Calculated properties

DFT (PBE) run on In2CO in P4/mmm, no. 123, ε_biax = -1% in the (001) plane finished: unit cell dimension a = 3.405 Å, unit-cell parameter c = 4.684 Å, calculated density = 7.879 g/cc, average nearest-neighbour interatomic distance = 2.342 Å, minimum first-shell distance around C = 2.342 Å, maximum first-shell C–neighbour separation r_max = 2.407 Å
DFT (PBEsol) run on MnCoAsCl in P3m1, at 4 GPa finished: V/N = 14 Å³ per atom
DFT (r2SCAN) run on MnNbO4 (manganese niobium oxide) in Cmmm, no. 65 (remark: not the ground state; doubtful: it includes the strain energy of another functional's geometry) finished: formation energy per atom = -2.6 eV atom⁻¹
WC run on MnCdB4H16 in Cmm2, on the lattice of MgCdB4H16 finished: magnetization M = 0.2 Bohr magnetons per atom
PET-OMat-S (machine-learned potential) run on Ga4Al2PAs5 in Cm, no. 8 finished: GH = 40.39 GPa, Young's modulus E in the Hill approximation = 100.2 GPa
DFT (PBE) run on Ga4C (gallium carbide) in R-3m, no. 166, ε_biax = -1% in the (0001) plane finished: N(E) within ~0.4 eV of EF = 0.279 states/eV per atom, strain energy = 1.341 meV atom⁻¹, mean in-plane stress σ∥ (positive = tensile) = -0.978 GPa
DFT (PBE) run on Nd3Mn8Ge4 in P63mc finished: unit cell dimension a = 8.835 Å, unit-cell parameter c = 7.514 Å
DFT (LDA) run on ordered ReS0.5Se1.5, 2D sheet finished: N(E) within ~0.2 eV of EF = 0.234 states/eV per atom
DFT (PBEsol) run on WMo3Se2Te6 in P3m1, +4.5% biaxial strain in the (0001) plane, other dimensions held (remark: doubtful: the gap is so narrow that the bands may be crossed or inverted) finished: theoretical Eg = 0.0 eV
WC run on CuMnSb (copper manganese antimonide) in I-4m2, no. 119, ε_biax = +2% in the (100) plane (remark: doubtful: the average over energy may be far from the value at the Fermi level itself, and can even change the other way) finished: N(E) within ~0.4 eV of EF = 0.380 states/eV per atom
GFN1-xTB (tight binding) run on ordered Si0.5Ge0.5 in Ama2, no. 40 finished: V/N = 23 Å³ per atom
DFT (PBEsol) run on hcp Ir in P63/mmc finished: N(E) within ~0.2 eV of EF = 1.212 states/eV per atom